## orthorhombic Hf3VO8 (space group Immm)
SevenNet-0 (machine-learned potential) results
maximum zone-centre vibrational frequency of the computational cell: 738.1 1/cm